[DFT (PBE)] C2GeIn4 in R3m, under 3 GPa (remark: doubtful): DOS at the Fermi level = 0.306 states/eV per atom